Simulation summary

According to r2SCAN meta-GGA, an O atom (bonded to 1 In and 3 Zn; 3.41 Å from the defect) at interstitial H (charge -1; as H on metal; nearest metals Zn at 1.6 Å, Zn at 1.7 Å, Ga at 2.7 Å, In at 2.9 Å and In at 3.3 Å) in amorphous InGaZnO4 (cooled at 3 K/ps) (remark: such values missed their lab check; a learned potential made the glass; usually not the lowest form at this charge) has a nuclear quadrupole coupling constant C_Q of ¹⁷O of -3.21 MHz and a η_Q of 0.50.